First-principles data

Zr2Mn3Ni (R-3m), (10-11) surface; the study of adsorption in BEEF-vdW (on RPBE's structures); standard deviation of the hydrogen adsorption energy over the BEEF-vdW ensemble: 0.08 eV; Bayesian error estimate for the CH₃ adsorption energy (BEEF-vdW): 0.18 eV; Bayesian error estimate (BEEF-vdW) for the difference in hydrogen and CH₃ adsorption energies: 0.14 eV
orthorhombic AlGeLa₃ (Pmc2₁); DFT-r2SCAN; modulus of rigidity (G): 27 GPa; Young's modulus (Y): 68 GPa